Simulation summary

## (10$\bar{1}$0) LiInSe$_2$ surface [R$\bar{3}$m], t$_{film}$ = 5.6 Å
DFT-r2SCAN results
electron affinity: 4.07 eV

## (10$\bar{1}$0) BaMnP$_2$S$_8$ surface [P$\bar{3}$], t$_{film}$ = 10.0 Å
DFT-PBEsol results
electron affinity: 5.18 eV

## (010) R-Nb$_2$O$_5$ surface [C2/m], t$_{film}$ = 3.8 Å
DFT-PBEsol results
electron affinity: 4.06 eV
experimental value: Nb2O5 (phase not stated): electron affinity 4.25 eV (from conduction band minimum versus vacuum)

## (010) Ga$_2$Ge$_2$O$_7$ surface [P2$_1$/c], t$_{film}$ = 9.7 Å
DFT (LDA) results
electron affinity: 6.17 eV

## (100) InGa$_3$Al$_2$N$_6$ surface [C2], t$_{film}$ = 14.4 Å
DFT-r2SCAN results
electron affinity: 3.96 eV

## K3BiO4 [P-1], (100) surface, 12.1 Å film
DFT-r2SCAN results
electron affinity: 2.82 eV

## (11$\bar{2}$0) SrCuP surface [P$\bar{6}$m2], t$_{film}$ = 18.2 Å
DFT-HSE06 results
remark: doubtful
electron affinity: 2.78 eV

## (001) antiferroelectric KCN surface, t$_{film}$ = 15.8 Å
DFT-r2SCAN results
electron affinity: 1.60 eV

## ordered InSe$_{0.75}$S$_{0.25}$, neutral indium vacancy (VIn) (site 8 of 8) in a sheet, cell size N$_{atoms}$ = 32
HSE03 results
remark: doubtful
electron affinity: 5.90 eV

## (010) In$_5$NP$_3$As surface [Cm], t$_{film}$ = 6.1 Å
DFT-HSE06 results
electron affinity: 4.08 eV

## Y2CF2 [P-3m1], (11-20) surface, 7.3 Å film
DFT-PBEsol results
electron affinity: 1.79 eV

## (110) CaSiN$_2$ surface [I$\bar{4}$2d], t$_{film}$ = 5.5 Å
HSEsol results
electron affinity: 1.48 eV